compound & space group & system & theory & result \\
\hline
Y2Sb & Pnma & (001) surface, 14.4 Å film & r²SCAN & average nearest-neighbor distance 3.106 angstrom; distance between the top and bottom atomic planes of the slab 12.11 angstrom; shortest interatomic contact 3.020 angstrom \\
GdCuGe & P63/mmc & (11-20) surface, 4.2 Å film & PBEsol+SOC & calculated VBM–CBM gap 0.00 eV \\
ZrMoO5 & C2/c, No. 15 & - & MS-PBEl & calculated VBM–CBM gap 2.39 eV \\
(11-20)-oriented ordered Zr0.5Ti0.5B2 surface & P6/mmm, No. 191 & 7.7 Å thick film & r²SCAN & average nearest-neighbor distance 1.970 angstrom; distance between the top and bottom atomic planes of the slab 6.465 angstrom; shortest interatomic contact 1.709 angstrom \\
Pt2S2SeTe & Cm & neutral S-on-Pt antisite (next to 3 S, 1 Se and 2 Te), 36-atom cell & HSEsol & density of states within about 0.4 eV of the Fermi energy 0.110 states/eV per atom \\
TaNb2Si2 & P4/mbm & (100) surface, 6.7 Å film & r²SCAN & work function Φ 4.30 eV \\
TiNiAl2 & P3m1 & - & EAM (force field) & atomic volume 15.7 A^3/atom \\
(010)-oriented Mg2CdSe3 surface & Cc, No. 9 & 12.7 Å thick film & GGA-PBEsol & ionisation energy 6.18 eV \\